We ran SCAN+rVV10 on monoclinic Zn3Ga3Sb2AsS3 in Cm, No. 8 (remark: doubtful: it includes the strain energy of another functional's geometry) and found that its enthalpy of formation is -0.5 eV per atom.
We ran DFT-LDA on rhombohedral Sn2Ge3SSe4 in R3m, No. 160 (remark: doubtful: it includes the strain energy of another functional's geometry) and found that its enthalpy of formation is -0.3 eV per atom.
We ran HSE06 hybrid DFT on trigonal Ta2VC3 in P-3m1, No. 164 and found that its enthalpy of formation is -0.6 eV per atom.
When Sc2YAl2N5 in R-3m is calculated with HSE06 hybrid DFT (remark: doubtful: it includes the strain energy of another functional's geometry), the enthalpy of formation is -1.6 eV per atom.